Formula, System, Theory, Remark, d_avg(Te–F) [Å], Average Te=O bond length [Å], Mean Te–OH bond distance [Å], Count of donated hydrogen bonds to outer-sphere water, Number of solute–outer water hydrogen bonds with the solute as acceptor
aqueous [TeOF(OH)₂]⁻ ion, "seesaw, singlet", B3LYP-D4/C-PCM with 12 explicit outer waters, a species may have a lower form, 2.158, 1.872, 2.022, 2, 7